DFT results

| formula | symmetry | case | functional | remark | result |
|---|---|---|---|---|---|
| CsLi2As | #59 | - | r2SCAN | - | computed min. direct gap 1.139 eV |
| MgSi2O5 | #63 | lattice fixed to that of MgTi2O5 | LDA | - | computed min. direct gap 3.041 eV |
| MgCd3Se4 | P-43m | - | B3PW91 | - | computed min. direct gap 2.308 eV |
| ZrTiSe4 | #10 | +3% (100) biaxial strain, out-of-plane dimension fixed | HSE06+D3(BJ) | doubtful | computed min. direct gap 0.457 eV |
| BaSrMgAs2 | #36 | - | HSE06 | - | computed min. direct gap 1.762 eV |
| BaAu2SiS3Se | #1 | - | r2SCAN+D3(BJ)-ATM | - | computed min. direct gap 1.770 eV |
| Ga5NP4 | R3m | - | HISS | - | computed min. direct gap 0.733 eV; hole effective mass mh* harmonically averaged over directions 0.270 m_0 |
| Mg2PbGePAs3 | P1 | - | TASK | - | computed min. direct gap 1.299 eV |
| InGaPSb | #25 | uniaxial [100] strain of +3% | r2SCAN | - | computed min. direct gap 0.318 eV |
| GeSi5 | #119 | pressurized to 3 GPa | vdW-DF3-opt2 | - | computed min. direct gap 0.536 eV |
| In2Al5As4P3 | R3m | - | HSE06 | - | computed min. direct gap 1.805 eV; hole effective mass mh* harmonically averaged over directions 0.306 m_0 |
| Ba3TiSe5 | #140 | lattice fixed to that of Ba3SiSe5 | r2SCAN | - | computed min. direct gap 1.344 eV |